DFT results

| Formula | System | Functional | Remark | all-site mean magnitude of C_Q (eQV_zz/h) for ⁶⁷Zn [MHz] | Mean absolute ⁶⁷Zn quadrupolar coupling constant C_Q over the 16 sites coordinated by 4 O atoms [MHz] | Mean absolute ⁶⁷Zn quadrupolar coupling constant C_Q over the 6 sites coordinated by 5 O atoms [MHz] |
|---|---|---|---|---|---|---|
| low-density non-crystalline InGaZnO₄ (mass density 5.53 g/cm³) | 24 Zn atoms, defect-free, quenched sample 5 | r2SCAN meta-GGA | such values missed their lab check; a learned potential made the glass | 24.7 | 23.4 | 22.3 |